Computed values

formula; case; method; remark; result
gaseous Y(MeCp)3⁻; doublet, anion of: tris(methylcyclopentadienyl)yttrium; ωB97X-D3(BJ); more diffuse functions might bind the anion more; "Y Hirshfeld charge 0.40 e; least positive Hirshfeld charge on one methylcyclopentadienyl ligand -0.47 e; most positive Hirshfeld charge on one methylcyclopentadienyl ligand -0.46 e; Hirshfeld spin population ρ_spin(Y) 0.57; Hirshfeld spin population on each methylcyclopentadienyl ligand 0.14"
gaseous Y(OH)2⁻; singlet, anion of: dihydroxoyttrium; ωB97X-D3(BJ); -; "Y Hirshfeld charge -0.26 e; Hirshfeld charge per hydroxo ligand -0.37 e"
gaseous YBr⁻; doublet, anion of: yttrium monobromide; ωB97X-D3(BJ); -; "Y Hirshfeld charge -0.56 e; Br Hirshfeld charge -0.44 e; Hirshfeld spin population ρ_spin(Y) 0.98; Hirshfeld spin population ρ_spin(Br) 0.02"
gaseous YMeCl2⁻; doublet, anion of: dichloro(methyl)yttrium; ωB97X-D3(BJ); -; "Y Hirshfeld charge 0.19 e; methyl ligand Hirshfeld charge q(Me) -0.39 e; Hirshfeld charge on each Cl atom -0.40 e; Hirshfeld spin population ρ_spin(Y) 0.92; Hirshfeld spin on the Me ligand 0.04; per-atom Cl Hirshfeld spin population 0.02"
gaseous Y(EtCp)3; name: tris(ethylcyclopentadienyl)yttrium; ωB97X-D3(BJ); -; "Y Hirshfeld charge 0.52 e; least positive Hirshfeld charge on one ethylcyclopentadienyl ligand -0.18 e; most positive Hirshfeld charge on one ethylcyclopentadienyl ligand -0.16 e"
gaseous YBr3; name: yttrium tribromide; ωB97X-D3(BJ); -; "Y Hirshfeld charge 0.77 e; Hirshfeld charge on each Br atom -0.26 e"
gaseous YMe2(OH); name: hydroxodimethylyttrium; ωB97X-D3(BJ); -; "Y Hirshfeld charge 0.98 e; Hirshfeld group charge of each methyl ligand -0.33 e; OH group charge (Hirshfeld) -0.31 e"
gaseous YH2(OH)⁺; doublet, rearranged, cation of: dihydrido(hydroxo)yttrium; ωB97X-D3(BJ); -; "Y Hirshfeld charge 1.03 e; Hirshfeld spin population ρ_spin(Y) 0.97"
gaseous YCl3(NH3); name: amminetrichloroyttrium; ωB97X-D3(BJ); -; "Y Hirshfeld charge 0.67 e; Hirshfeld charge on each Cl atom -0.32 e; stockholder (Hirshfeld) charge on the ammine group 0.30 e"